Calculated properties

| Compound | System | Method | Wiberg index of the scissile Ti–O bond to the leaving group |
|---|---|---|---|
| Int2 of Ti-O bond breaking in Ti(OH)3-OTi(OH)3 by H2O2 in aqueous solution (cluster model of TiO2, O-O bond of the reagent kept) | 3 further explicit waters, etchant at 1 mol/L, a path on which the metal first binds the new group; at this point: with the bond whole and a new group other than water on the metal | ωB97M-V/SMD//B3LYP-D4 | 1.16 |